Computed values

[DFT (PBEsol)] L12 Cu3Al [Pm-3m]: cell volume per atom = 12.0 Å^3/atom
[hybrid DFT (HSE06)] ZrMoO4 [I41/amd]: cell volume per atom = 10.3 Å^3/atom
[DFT (r2SCAN)] Zr5Se2S2 [C2/m]: cell volume per atom = 21.3 Å^3/atom
[PET-OMAD-S (machine-learned potential)] Sr₃InAlSi₂ [Imm2, No. 44]: cell volume per atom = 28.0 Å^3/atom
[DFT (r2SCAN)] LuCoH₃ [Cmcm, No. 63]: cell volume per atom = 8.5 Å^3/atom
[DFT (PBEsol)] YbZn₂As₂ [P-3m1, No. 164]: cell volume per atom = 19.8 Å^3/atom
[DFT (PBEsol)] Ga₂AlP₂Sb [Fmmm, No. 69]: cell volume per atom = 18.8 Å^3/atom
[PET-OMat-S (machine-learned potential)] Ca₂IrAuIn₄ [Pm, No. 6]: cell volume per atom = 23.7 Å^3/atom
[DFT (PBEsol)] Co₂NiPt₂ [Amm2, No. 38] (remark: doubtful: it relaxed to a cell whose proportions differ from the given one's by over 8%): cell volume per atom = 12.5 Å^3/atom
[MACE-MPA-0 (machine-learned potential)] ordered BaCaSnAs₀.₅P₁.₅ [Cm, No. 8]: cell volume per atom = 29.2 Å^3/atom
[DFT (r2SCAN)] CaY₂HfP₄ [P2/m, No. 10]: cell volume per atom = 21.7 Å^3/atom
[DFT (r2SCAN)] Ti₂Ni₂Ga [P4/mbm, No. 127]: cell volume per atom = 13.6 Å^3/atom